Computed values

[ωB97X-D3(BJ)] gaseous GeMe3(OMe), name: methoxytrimethylgermane: zero-point energy correction = 4.145 eV
[DD-PBE0 on HSE06 geometries] wurtzite GaN in P6_3mc, No. 186, germanium substituting for nitrogen (Ge_N), charge +1, spin 1, about C3v symmetry, nucleus: Ge with 4 Ga at 2.26 to 2.35 Å, part of the defect and with the most spin: ⁷³Ge quadrupolar coupling constant = 125 MHz, Voronoi atomic spin population ρ = 0.798 electrons
[PBE0-D4//rev-vdW-DF2] sublimation Al2(C5H8N3)2(Me)4(s) → Al2(C5H8N3)2(Me)4(g) (C5H8N3 has SMILES C1CN2CC[N-]C2=N1), molecular crystal, P-1, Z = 2 (primitive cell), ordered model of the disordered structure (remark: the same calculation in rev-vdW-DF2 missed its lab check on differences between like compounds): electronic energy change on sublimation (no vibrational terms) = 133.9 kJ/mol, sublimation enthalpy at 298 K from the static energy with a −2RT correction = 129.0 kJ/mol, D4 dispersion contribution to the static sublimation energy = 141.6 kJ/mol
[DD-PBE0] oxygen vacancy in amorphous mixed In–Zn oxide, metal ratio In:Zn = 1:2, Δμ = 0 relative to ½O2, EF = CBM, sample 3 with 156 atoms (remark: a learned potential made the glass; not checked against measurements): formation energy of the most stable site plus percolation barrier for migration, charge +2 = 3.33 eV
[transition-state theory on HSE06-D3(BJ)//r²SCAN+rVV10] OH-terminated amorphous TiO2 (4.1 OH nm⁻²), tetraisopropoxohafnium adsorbed, 1.46 nm² slab cell, gas phase at 10 Pa (remark: not checked against measurements; one patch of a glass that a learned potential made): log10(θ) at adsorption-desorption equilibrium for the intact molecule, 250 °C, reactions ignored = 0.0
[optB88-vdW//rev-vdW-DF2] SiH2Cl2(ads) on NiSi(111) with Ni/Si termination (remark: the same calculation in rev-vdW-DF2 missed its lab check on binding energies): G_ads (harmonic), 10 Pa, 200 °C = 0.67 eV, G_ads (harmonic), 10 Pa, 300 °C = 0.90 eV, G_ads (harmonic), 10 Pa, 400 °C = 1.12 eV
[r²SCAN+rVV10] amorphous Al2O3 with 7.2 F per nm², etch step HBr(g) → Br (on 1 Al) + H (on 1 O) (HBr splitting its H-Br bond, starting over Al and O), 1.11 nm² cell (remark: a surface atom is also pulled from its site; one patch of a glass that a learned potential made; the surface is metastable, as it has a lower form): dipole change Δμ per cell along the outward surface normal (adsorbed-product state minus starting surface) = -0.06 e Å
[ωB97M-V//ωB97X-D3(BJ)] gaseous InH(SiMe3), name: hydrido(trimethylsilyl)indium (remark: not checked against measurements): adiabatic electron affinity = 1.39 eV
[transition-state theory on rev-vdW-DF2//r²SCAN+rVV10] pristine W(110), reaction AlMe3 → AlMe2* + Me* (AlMe3 = trimethylaluminium) at a full inhibitor layer of aniline (bound by aniline → C6H6N* + ½ H2; 2.0 per nm²), 1.48 nm² slab cell, gas phase at 10 Pa (remark: not checked against measurements; with estimated vibrations): log10 of the one-way (forward) rate per site in s⁻¹ at 250 °C, with no reverse reaction = 4.4
[r²SCAN] wurtzite ZnO with Li on 4.17% of the cation sites and Sc on 4.17% of the cation sites, stress-free, one quasi-random Zn44Li2Sc2O48 cell (remark: not checked against measurements): unit-cell dimension a = 3.244 angstrom, cell parameter c = 5.198 angstrom
[r²SCAN] TaC in Fm-3m, No. 225, interstitial cobalt (Co_i) (remark: not checked against measurements): solution energy of Co relative to bulk Co = 4.68 eV
[r²SCAN] amorphous 2:2:1 indium-gallium-zinc oxide, O atom (bonded to 3 Ga; 3.74 Å from the defect) at interstitial H (charge +1; as a hydroxyl; nearest metals Ga at 2.4 Å, In at 2.5 Å, Ga at 2.5 Å, Zn at 2.6 Å and Ga at 2.9 Å) (remark: not checked against measurements; a learned potential made the glass; without the cell's charged background, about 0.2 eV higher per unit of positive charge; with the core hole its sign may differ): O 1s BE shift (initial state only) vs. mean O BE of the defect-free film = 0.30 eV, initial-state oxygen 1s core-electron binding energy minus that of the same atom without the defect = 0.30 eV